Calculated properties

Q: What does binary-encounter-Bethe (BEB) theory on Hartree-Fock orbitals with an ωB97M-V threshold give for gaseous Ge(hmds)(OH) (name: (bis(trimethylsilyl)amido)(hydroxo)germanium) (remark: not checked against measurements)?
A: The electron-impact total ionization cross section (TICS) at 70 eV is 30.1 Å², the electron-impact total ionization cross section (TICS) at 100 eV is 29.1 Å², the electron-impact total ionization cross section (TICS) at 200 eV is 22.8 Å², the electron-impact total ionization cross section (TICS) at 500 eV is 13.3 Å² and the electron-impact total ionization cross section (TICS) at 1000 eV is 7.99 Å².

Q: What does HSE06 give for the F(O)-Ca(Y) complex in cubic yttrium(III) oxide (charge -1, spin 1/2, on the Y site with 6 O at a mean 2.28 Å, about C1 symmetry, nucleus: Y with 6 O at 2.27 to 2.34 Å, 3.83 Å from the atom with the most spin)?
A: The N↑ − N↓ in the atom's Voronoi cell is 0.115 electrons, the Ns↑ − Ns↓ in the atom's PAW sphere is 0.006 electrons, the spin-up minus spin-down p occupation in the atom's PAW sphere is 0.012 electrons, the atomic d spin population ρd (PAW sphere) is 0.059 electrons and the f component of the site's PAW-sphere spin magnetisation is 0.002 electrons.

Q: What does harmonic transition-state theory on optB88-vdW//rev-vdW-DF2 give for the reaction CoCl2* + Al* → AlCl* + CoCl* on Al/Co-terminated CoAl(110) precovered with 14.3 Al per nm² (0.91 nm² cell) (remark: the same calculation in rev-vdW-DF2 missed its lab check on clean surfaces' barriers; an adsorbed state may be short-lived; it may split as it lands; the barrier may be too low, as DFT didn't follow the whole path; DFT didn't follow the whole path; may be too fast, as any rise to the separated fragments isn't counted)?
A: The 200 °C forward rate constant per site at unit coverages, log10(k/s⁻¹) is 13.0, the 300 °C forward rate constant per site at unit coverages, log10(k/s⁻¹) is 13.1 and the 400 °C forward rate constant per site at unit coverages, log10(k/s⁻¹) is 13.1.

Q: What does HISS give for a Si vacancy near the interface between SiO2 and relaxed Si0.75Ge0.25(001) (1.2 Å into the Si0.75Ge0.25 from interface 1, at a site bonded to 1 Ge + 1 O + 2 Si) (remark: one site in one model; includes a wider rearrangement of the stack; its rebonding leaves an atom further out short of a bond; not converged with the cell's size; the same calculation in HSE06 missed its lab check)?
A: The U_eff = E(q+1) + E(q−1) − 2E(q) at q = -1 is 0.29 eV.

Q: What does HSE06 on r2SCAN geometries give for a Zn atom (bonded to 5 O; 3.17 Å from the defect) at two interstitial H from a split H2 (charge 0; as one H on metal and a hydroxyl; the metals nearest to either H are Zn at 1.7 Å, Zn at 1.8 Å, Zn at 2.2 Å, In at 2.6 Å and In at 2.8 Å) in amorphous indium gallium zinc oxide with an atomic ratio of In:Ga:Zn = 2:1:3 (remark: such values missed their lab check; a learned potential made the glass)?
A: The ⁶⁷Zn quadrupole coupling C_Q (eQV_zz/h) is -21.7 MHz.

Task: estimate the PBEsol on rescaled r2SCAN geometries result for a free-standing 1.16 nm thick (0001) film of Al3Ir [P63/mmc] (9 atomic layers, both faces Al-terminated and cut 1.32 Å above the next Al/Ir layer) (remark: this method missed its lab check on elements' work functions).
Answer: electron work function 3.74 eV

Task: estimate the LAK ΔSCF on r2SCAN geometries result for an In atom (neighbours O at 2.07, 2.14, 2.17, 2.22 and 2.34 Å; H at 1.82 Å; nearest metal In at 3.17 Å; 1.82 Å from the defect) at interstitial H (charge -1; as H on metal; nearest metals In at 1.8 Å, In at 1.9 Å, Zn at 2.2 Å, Zn at 3.5 Å and In at 3.5 Å) in amorphous In-Zn-O with In:Zn = 5:1 (remark: not checked against measurements; a learned potential made the glass; usually not the lowest form at this charge; without the cell's charged background, about 0.2 eV higher per unit of positive charge).
Answer: XPS chemical shift ΔEb of the In 3d level relative to its mean in the defect-free film -0.44 eV

Q: What does ωB97M-V/C-PCM//B3LYP-D4 give for the aqueous oxidation of the Ge-H bond of Ge(SiH3)3-H (a cluster model of SiGe) by H2O2 with NH3 (3 further explicit waters, etchant at 1 mol/L, its parts already together, one-step oxidation) (remark: this method missed its lab check; probably too high, as this functional overestimates saddles with a long O-O bond)?
A: The GTS − G_reactants (separated reactants) for forming Ge-O and H-O, breaking Ge-H and O-O and transferring H, at 25 °C is 166.9 kJ mol⁻¹.

Task: estimate the B3LYP-D4/C-PCM with 12 explicit outer waters result for Ir(CH3N5)(OH)(H2O)4²⁺ (aq) (octahedral, singlet, ligand bound by 1 ring N, protonated at ring N; ligand, in any protonation state: 5-aminotetrazolate) (remark: a structure keeps a stray imaginary mode).
Answer: average Ir–N(ring) bond length 2.020 Å, average Ir–O(hydroxide) bond length 2.046 Å, average Ir–OH₂ bond length 2.084 Å, nHB donated to outer-shell waters 9 and number of hydrogen bonds accepted from outer-sphere water molecules 5

Q: What does RPBE + harmonic transition-state theory on rescaled r2SCAN geometries and vibrations give for diffusion of interstitial iodine in titanium monocarbide (TiC) [Fm-3m] (at rest I takes a site of C and pushes that atom out, under 1 bar of I2, as if the solution stayed dilute and no compound formed) (remark: not checked against measurements; the small cell strains the interstitial, raising its energy; the small cell strains the saddle, raising its energy; a lower path may have been missed)?
A: The log₁₀ of the permeability Φ (atoms m⁻¹ s⁻¹) at 100 °C is -176.2, the log₁₀ of the permeability Φ (atoms m⁻¹ s⁻¹) at 400 °C is -89.5 and the log₁₀ of the permeability Φ (atoms m⁻¹ s⁻¹) at 800 °C is -49.3.

Q: What does r2SCAN+rVV10 give for Au/Ag(111) (single adatom, 3% biaxial tensile strain)?
A: The shortest adatom–Ag bond length at the saddle point of the hop with the lowest activation energy is 2.63 Å, the vertical distance above the clean surface's outermost atom at the saddle of the minimum-barrier hop is 1.95 Å, the QTAIM (Bader) charge at the saddle point of the lowest-barrier hop is -0.34 e and the absolute Hirshfeld spin moment of the adatom at the saddle point of the easiest hop is 0.00 μB.

Task: estimate the PBE0-D3(BJ) on r2SCAN+rVV10 geometries result for one CO molecule in As2Se3 (amorphous) (at one cell's lowest site, centred 2.88 Å from the nearest atom of the undisturbed glass, closest contact O to Se 3.19 Å) (remark: not checked against measurements; a learned potential made the glass).
Answer: ΔE_sol (free gas → dissolved state, negative if exothermic) -0.22 eV

Task: estimate the rev-vdW-DF2 result for HI(ads) → H(ads) + I(ads) over Ir(111) at 2.9 nm⁻² PF3 precoverage (1.03 nm² cell) (remark: this method missed its lab check on clean surfaces' barriers; any barrier to entering the layer is left out; the saddle is mainly another motion than the bond's breaking).
Answer: TS energy vs. gas-phase reactant -0.67 eV

Task: estimate the r2SCAN on r2SCAN+rVV10 geometries result for a surface Cu atom (bonded to 9 Cu, and to O of the adsorbate; 0.1 Å above the adsorbate-free surface's top heavy atom; one of 2 alike) beside the adsorbed product of the step OH* → O* + H* (earlier: OH is adsorbed alone) on pristine copper (111) substrate (coverage 1.14 per nm²) (remark: the product may have lower forms).
Answer: ground-state q_Bader(Cu) 0.25 e and net Bader charge of the core-ionized copper atom, core-hole charge included 0.72 e

Task: estimate the optB88-vdW//rev-vdW-DF2 result for the elementary step NH3* → NH2* + H* on Rh(211) precovered with 1.7 cyclopentadienyl groups per nm² (1.78 nm² cell) (remark: the same calculation in rev-vdW-DF2 missed its lab check on clean surfaces' barriers; the search may have missed a lower arrangement of the layer; any barrier to entering the layer is left out).
Answer: TS energy vs. gas-phase reactant -0.14 eV

Q: What does HSE06 give for the point defect Ru(Ga) in zincblende gallium(III) arsenide [F-43m] (in its lowest form at each charge)?
A: The E(+/0) - E_VBM is 0.67 eV, the linear pressure coefficient of ε(+1/0) − E_VBM is -4 meV/GPa and the d[EC − ε(+1/0)]/dP is 121 meV/GPa.